DFT results

With DFT (PBEsol), we obtain for C migration by the interstitial mechanism in cubic Y2O3 (Ia-3) (path: the lowest for long-range travel, charge +4) (remark: a rival form or path lies close; not checked against measurements) a lowest principal value of the saddle's elastic dipole less the ground state's orientation average (positive if it expands the crystal) of -10.3 eV, a middle principal value of the saddle's elastic dipole less the ground state's orientation average (positive if it expands the crystal) of 0.2 eV and a highest principal value of the saddle's elastic dipole less the ground state's orientation average (positive if it expands the crystal) of 1.1 eV. Calculations on migration of the Cl interstitial in cubic indium sesquioxide (path: the lowest for long-range travel, charge +1) with HSE06 hybrid DFT (remark: a rival form or path lies close; not checked against measurements) yield a lowest principal value of the saddle's elastic dipole less the ground state's orientation average (positive if it expands the crystal) of -4.5 eV, a middle principal value of the saddle's elastic dipole less the ground state's orientation average (positive if it expands the crystal) of -1.9 eV and a highest principal value of the saddle's elastic dipole less the ground state's orientation average (positive if it expands the crystal) of 8.2 eV. With DFT (PBEsol), we obtain for V_Cu-mediated Mn_Cu diffusion in Cu (copper) (path: the lowest for long-range travel) (remark: a rival form or path lies close; this method missed its lab check) a lowest principal value of the saddle's elastic dipole less the ground state's orientation average (positive if it expands the crystal) of -0.8 eV, a middle principal value of the saddle's elastic dipole less the ground state's orientation average (positive if it expands the crystal) of -0.1 eV and a highest principal value of the saddle's elastic dipole less the ground state's orientation average (positive if it expands the crystal) of 5.9 eV. Calculations on migration of the Sb interstitial in Ge (germanium) (path: the lowest for long-range travel, charge +1) with r2SCAN meta-GGA (remark: a rival form or path lies close; this method missed its lab check) yield a lowest principal value of the saddle's elastic dipole less the ground state's orientation average (positive if it expands the crystal) of -5.1 eV, a middle principal value of the saddle's elastic dipole less the ground state's orientation average (positive if it expands the crystal) of -2.0 eV and a highest principal value of the saddle's elastic dipole less the ground state's orientation average (positive if it expands the crystal) of 11.7 eV. With RPBE, we obtain for V_Rh-mediated Pt_Rh diffusion in Rh (metallic rhodium) (path: the lowest for long-range travel) (remark: a rival form or path lies close; the same calculation in PBEsol missed its lab check) a lowest principal value of the saddle's elastic dipole less the ground state's orientation average (positive if it expands the crystal) of -0.5 eV, a middle principal value of the saddle's elastic dipole less the ground state's orientation average (positive if it expands the crystal) of 2.1 eV and a highest principal value of the saddle's elastic dipole less the ground state's orientation average (positive if it expands the crystal) of 12.6 eV. With HSE06 hybrid DFT, we obtain for migration of the K interstitial in HfZrO₄ (HZO) (#7) (an ordered alloy, path: the lowest for long-range travel along one line, charge +1) (remark: a rival form or path lies close; not checked against measurements) a lowest principal value of the saddle's elastic dipole less the ground state's orientation average (positive if it expands the crystal) of -17.2 eV, a middle principal value of the saddle's elastic dipole less the ground state's orientation average (positive if it expands the crystal) of 7.7 eV and a highest principal value of the saddle's elastic dipole less the ground state's orientation average (positive if it expands the crystal) of 17.0 eV. Calculations on migration of the H interstitial in cubic tantalum monocarbide (path: the lowest for long-range travel) with r2SCAN meta-GGA (remark: not checked against measurements) yield a lowest principal value of the saddle's elastic dipole less the ground state's orientation average (positive if it expands the crystal) of -1.9 eV, a middle principal value of the saddle's elastic dipole less the ground state's orientation average (positive if it expands the crystal) of -1.9 eV and a highest principal value of the saddle's elastic dipole less the ground state's orientation average (positive if it expands the crystal) of -1.6 eV. With RPBE, we obtain for V_Au-mediated Zr_Au diffusion in Au (gold) (path: the lowest for long-range travel) (remark: the same calculation in PBEsol missed its lab check) a lowest principal value of the saddle's elastic dipole less the ground state's orientation average (positive if it expands the crystal) of -0.8 eV, a middle principal value of the saddle's elastic dipole less the ground state's orientation average (positive if it expands the crystal) of 0.6 eV and a highest principal value of the saddle's elastic dipole less the ground state's orientation average (positive if it expands the crystal) of 6.1 eV. Calculations on V_Si-mediated C_Si diffusion in Si (silicon) (path: the lowest for long-range travel, charge -1) with r2SCAN meta-GGA (remark: a rival form or path lies close; this method missed its lab check) yield a lowest principal value of the saddle's elastic dipole less the ground state's orientation average (positive if it expands the crystal) of -26.4 eV, a middle principal value of the saddle's elastic dipole less the ground state's orientation average (positive if it expands the crystal) of 0.1 eV and a highest principal value of the saddle's elastic dipole less the ground state's orientation average (positive if it expands the crystal) of 13.6 eV. Calculations on Be migration by the interstitial mechanism in C (Fd-3m) (path: the lowest for long-range travel, charge +2) with DFT (PBEsol) (remark: the same calculation in r2SCAN missed its lab check) yield a lowest principal value of the saddle's elastic dipole less the ground state's orientation average (positive if it expands the crystal) of -4.4 eV, a middle principal value of the saddle's elastic dipole less the ground state's orientation average (positive if it expands the crystal) of 7.6 eV and a highest principal value of the saddle's elastic dipole less the ground state's orientation average (positive if it expands the crystal) of 7.6 eV. Calculations on Mg migration by the vacancy mechanism in θ-TaN (P-6m2) (path: the lowest for long-range travel within one plane, on Ta's site, paired with a vacancy of Ta) with r2SCAN meta-GGA (remark: not checked against measurements) yield a lowest principal value of the saddle's elastic dipole less the ground state's orientation average (positive if it expands the crystal) of -2.6 eV, a middle principal value of the saddle's elastic dipole less the ground state's orientation average (positive if it expands the crystal) of -1.6 eV and a highest principal value of the saddle's elastic dipole less the ground state's orientation average (positive if it expands the crystal) of 5.3 eV. With r2SCAN meta-GGA, we obtain for Ta migration by the interstitial mechanism in HfO2 (Pca21) (path: the lowest for long-range travel along one line, charge +2) (remark: depends on the cell's size; a rival form or path lies close; the supercell may bias an open shell's anisotropy; not checked against measurements) a lowest principal value of the saddle's elastic dipole less the ground state's orientation average (positive if it expands the crystal) of -4.2 eV, a middle principal value of the saddle's elastic dipole less the ground state's orientation average (positive if it expands the crystal) of 9.0 eV and a highest principal value of the saddle's elastic dipole less the ground state's orientation average (positive if it expands the crystal) of 13.6 eV. Calculations on migration of the C interstitial in orthorhombic nickel monosilicide (#62) (path: the lowest for long-range travel along one line) with DFT (PBEsol) (remark: a rival form or path lies close; not checked against measurements) yield a lowest principal value of the saddle's elastic dipole less the ground state's orientation average (positive if it expands the crystal) of -6.4 eV, a middle principal value of the saddle's elastic dipole less the ground state's orientation average (positive if it expands the crystal) of -2.6 eV and a highest principal value of the saddle's elastic dipole less the ground state's orientation average (positive if it expands the crystal) of 13.7 eV. Calculations on migration of the Pd interstitial in GaN (gallium(III) nitride) (path: the lowest for long-range travel within one plane, charge 0) with HSE06 hybrid DFT (remark: not checked against measurements) yield a lowest principal value of the saddle's elastic dipole less the ground state's orientation average (positive if it expands the crystal) of -4.7 eV, a middle principal value of the saddle's elastic dipole less the ground state's orientation average (positive if it expands the crystal) of -3.1 eV and a highest principal value of the saddle's elastic dipole less the ground state's orientation average (positive if it expands the crystal) of 2.0 eV. Calculations on Al migration by the vacancy mechanism in zinc-blende InP (F-43m) (path: the lowest for long-range travel, on In's site, paired with a vacancy of In, charge -3) with r2SCAN meta-GGA (remark: this method missed its lab check) yield a lowest principal value of the saddle's elastic dipole less the ground state's orientation average (positive if it expands the crystal) of -5.0 eV, a middle principal value of the saddle's elastic dipole less the ground state's orientation average (positive if it expands the crystal) of -3.2 eV and a highest principal value of the saddle's elastic dipole less the ground state's orientation average (positive if it expands the crystal) of 3.8 eV. Calculations on migration of the N interstitial in argutite (germanium oxide) (path: the lowest for long-range travel, charge +1) with r2SCAN meta-GGA (remark: not checked against measurements) yield a lowest principal value of the saddle's elastic dipole less the ground state's orientation average (positive if it expands the crystal) of -16.0 eV, a middle principal value of the saddle's elastic dipole less the ground state's orientation average (positive if it expands the crystal) of -5.7 eV and a highest principal value of the saddle's elastic dipole less the ground state's orientation average (positive if it expands the crystal) of 16.8 eV.